Computed values

At the r²SCAN level, PtIn<sub>7</sub>GeO<sub>8</sub> (F-43m) shows a main component V<sub>zz</sub> of the EFG tensor at Pt of 0.00 ×10²¹ V/m² and a main component V<sub>zz</sub> of the EFG tensor at Ge of 0.00 ×10²¹ V/m².

At the r²SCAN level, Mg5PdPt6 (Immm) shows a main component V<sub>zz</sub> of the EFG tensor at Pd of -3.29 ×10²¹ V/m², an asymmetry parameter η of the Pd EFG tensor of 0.35, a Pd quadrupolar coupling constant C<sub>Q</sub> (absolute value) of 52.5 MHz and a highest-frequency Pd NQR line of 15.4 MHz.

According to r²SCAN, CsTaB<sub>2</sub>O<sub>6</sub> (Pmn2<sub>1</sub>) has a main component V<sub>zz</sub> of the EFG tensor at Cs of -4.06 ×10²¹ V/m², an asymmetry parameter η of the Cs EFG tensor of 0.58, a Cs quadrupolar coupling constant C<sub>Q</sub> (absolute value) of 0.337 MHz, a highest-frequency Cs NQR line of 0.070 MHz, a main component V<sub>zz</sub> of the EFG tensor at Ta of -17.4 ×10²¹ V/m² and an asymmetry parameter η of the Ta EFG tensor of 0.19.

According to r²SCAN, Zr2RhAl3 (P63/mmc) has a main component V<sub>zz</sub> of the EFG tensor at Zr of 2.52 ×10²¹ V/m², an asymmetry parameter η of the Zr EFG tensor of 0.00, a Zr quadrupolar coupling constant C<sub>Q</sub> (absolute value) of 10.7 MHz, a highest-frequency Zr NQR line of 3.22 MHz, a main component V<sub>zz</sub> of the EFG tensor at Rh of 3.00 ×10²¹ V/m² and an asymmetry parameter η of the Rh EFG tensor of 0.00.

At the r²SCAN level, VMn2Si6 (C222) shows a main component V<sub>zz</sub> of the EFG tensor at V of 2.62 ×10²¹ V/m², an asymmetry parameter η of the V EFG tensor of 0.48, a V quadrupolar coupling constant C<sub>Q</sub> (absolute value) of 3.29 MHz, a highest-frequency V NQR line of 0.688 MHz, a main component V<sub>zz</sub> of the EFG tensor at Mn of 1.56 ×10²¹ V/m² and an asymmetry parameter η of the Mn EFG tensor of 0.47.

At the r²SCAN level, tristrontium uranate (P2<sub>1</sub>/c) shows a main component V<sub>zz</sub> of the EFG tensor at U of 15.2 ×10²¹ V/m² and an asymmetry parameter η of the U EFG tensor of 0.62.

At the r²SCAN level, Ba<sub>3</sub>Rh<sub>7</sub>Si<sub>2</sub> (R-3m) shows a main component V<sub>zz</sub> of the EFG tensor at Si of -3.46 ×10²¹ V/m² and an asymmetry parameter η of the Si EFG tensor of 0.00.

According to r2SCAN+rVV10, Cs<sub>2</sub>CeBr<sub>2</sub>Cl<sub>4</sub> (I4/mmm) has a main component V<sub>zz</sub> of the EFG tensor at Br of 5.74 ×10²¹ V/m², an asymmetry parameter η of the Br EFG tensor of 0.00, a Br quadrupolar coupling constant C<sub>Q</sub> (absolute value) of 42.9 MHz, a highest-frequency Br NQR line of 21.4 MHz, a main component V<sub>zz</sub> of the EFG tensor at Cl of 1.91 ×10²¹ V/m² and an asymmetry parameter η of the Cl EFG tensor of 0.01.

According to r²SCAN, SrCaAgZn (Amm2) has a main component V<sub>zz</sub> of the EFG tensor at Sr of -1.17 ×10²¹ V/m², an asymmetry parameter η of the Sr EFG tensor of 0.07, a Sr quadrupolar coupling constant C<sub>Q</sub> (absolute value) of 8.62 MHz, a highest-frequency Sr NQR line of 1.44 MHz, a main component V<sub>zz</sub> of the EFG tensor at Ca of 0.98 ×10²¹ V/m² and an asymmetry parameter η of the Ca EFG tensor of 0.76.

According to r²SCAN, KPdBrF<sub>2</sub> (Cmcm) has a main component V<sub>zz</sub> of the EFG tensor at K of -1.80 ×10²¹ V/m², an asymmetry parameter η of the K EFG tensor of 0.02, a K quadrupolar coupling constant C<sub>Q</sub> (absolute value) of 2.62 MHz, a highest-frequency K NQR line of 1.31 MHz, a main component V<sub>zz</sub> of the EFG tensor at Br of -38.9 ×10²¹ V/m² and an asymmetry parameter η of the Br EFG tensor of 0.10.

At the r²SCAN level, Sc<sub>5</sub>Pt<sub>6</sub>Al (Immm) shows a main component V<sub>zz</sub> of the EFG tensor at Al of -0.47 ×10²¹ V/m², an asymmetry parameter η of the Al EFG tensor of 0.49, an Al quadrupolar coupling constant C<sub>Q</sub> (absolute value) of 1.66 MHz and a highest-frequency Al NQR line of 0.478 MHz.

At the r2SCAN+rVV10 level, Sc<sub>2</sub>CBr<sub>2</sub> (R-3m) shows a main component V<sub>zz</sub> of the EFG tensor at Sc of 0.30 ×10²¹ V/m², an asymmetry parameter η of the Sc EFG tensor of 0.00, a Sc quadrupolar coupling constant C<sub>Q</sub> (absolute value) of 1.61 MHz, a highest-frequency Sc NQR line of 0.345 MHz, a main component V<sub>zz</sub> of the EFG tensor at C of 0.06 ×10²¹ V/m² and an asymmetry parameter η of the C EFG tensor of 0.00.

According to r2SCAN+rVV10, Tl2ZrI4Br2 (C2/m) has a main component V<sub>zz</sub> of the EFG tensor at I of 13.7 ×10²¹ V/m², an asymmetry parameter η of the I EFG tensor of 0.81, an I quadrupolar coupling constant C<sub>Q</sub> (absolute value) of 228 MHz, a highest-frequency I NQR line of 62.3 MHz, a main component V<sub>zz</sub> of the EFG tensor at Br of 8.73 ×10²¹ V/m² and an asymmetry parameter η of the Br EFG tensor of 0.12.

According to r²SCAN, Ti<sub>5</sub>MnGa<sub>2</sub> (I4/mmm) has a main component V<sub>zz</sub> of the EFG tensor at Mn of 5.09 ×10²¹ V/m², an asymmetry parameter η of the Mn EFG tensor of 0.00, a Mn quadrupolar coupling constant C<sub>Q</sub> (absolute value) of 40.6 MHz, a highest-frequency Mn NQR line of 12.2 MHz, a main component V<sub>zz</sub> of the EFG tensor at Ga of -2.89 ×10²¹ V/m² and an asymmetry parameter η of the Ga EFG tensor of 0.00.

According to r2SCAN+rVV10, CaEuAu<sub>2</sub>Bi<sub>2</sub> (P3m1) has a main component V<sub>zz</sub> of the EFG tensor at Ca of 0.64 ×10²¹ V/m², an asymmetry parameter η of the Ca EFG tensor of 0.00, a Ca quadrupolar coupling constant C<sub>Q</sub> (absolute value) of 0.630 MHz, a highest-frequency Ca NQR line of 0.135 MHz, a main component V<sub>zz</sub> of the EFG tensor at Eu of 3.23 ×10²¹ V/m² and an asymmetry parameter η of the Eu EFG tensor of 0.00.

At the r²SCAN level, Mg5In4Al (P4/mmm) shows a main component V<sub>zz</sub> of the EFG tensor at Al of 0.21 ×10²¹ V/m², an asymmetry parameter η of the Al EFG tensor of 0.00, an Al quadrupolar coupling constant C<sub>Q</sub> (absolute value) of 0.749 MHz and a highest-frequency Al NQR line of 0.225 MHz.